* monoclinic SbAsAg2Se4 (space group P2/m): LDA (remark: doubtful: it includes the strain energy of another functional's geometry) energy of mixing ΔE_mix (reference states: SbAgSe2 and AsAgSe2, both in space group R-3m) 10.90 meV/atom
* Sb3AsAg4Se8 (space group R-3m): LDA (remark: doubtful: it includes the strain energy of another functional's geometry) energy of mixing ΔE_mix (reference states: SbAgSe2 and AsAgSe2, both in space group R-3m) 7.685 meV/atom